First-principles data

When V2CoGe (P21/m, #11) is calculated with r²SCAN, the cobalt electric field gradient (Vzz) is -2.96 ×10²¹ V/m², the EFG asymmetry (Co) is 0.71, the absolute value of eQV_zz/h at the cobalt nucleus is 30.1 MHz, the highest zero-field quadrupole resonance frequency of the Co nuclei is 6.10 MHz, the germanium electric field gradient (Vzz) is 4.50 ×10²¹ V/m² and the EFG asymmetry (Ge) is 0.43.

We ran r2SCAN+rVV10 on Ca2TeBr2 (P-3m1) and found that its bromine electric field gradient (Vzz) is -4.36 ×10²¹ V/m², its EFG asymmetry (Br) is 0.00, its absolute value of eQV_zz/h at the bromine nucleus is 32.5 MHz and its highest zero-field quadrupole resonance frequency of the Br nuclei is 16.3 MHz.